Computed values

ordered In0.25Ga0.75P in P3m1
functional: PBEsol
calculated smallest direct gap: 0.663 eV